{"compound": "ZB GaAs", "system": "H dopant on an As site (H_As), q = -2, off-site relaxation to a geometry resembling H_i + neighboring vacancy", "method": "DFT (PBEsol)", "remark": "from a small supercell, whose images affect the defect strongly; rough, as an atom is too loosely held to be harmonic; rough, as it relaxed to another structure than r2SCAN's; that move may be an artifact of one k-point; rough, as its distortion may be an artifact of one k-point", "stretching force constant between H and Ga (the nearest Ga among the neighbors of H and of its starting site) [eV/Å²]": 8.8, "stretching force constant between H and Ga (the 2nd nearest Ga among the neighbors of H and of its starting site) [eV/Å²]": -0.2, "stretching force constant between H and Ga (the 3rd nearest Ga among the neighbors of H and of its starting site) [eV/Å²]": 0.2, "stretching force constant between H and Ga (the 4th nearest Ga among the neighbors of H and of its starting site) [eV/Å²]": -0.1, "stretching force constant between H and As (the nearest As among the neighbors of H and of its starting site) [eV/Å²]": 0.6}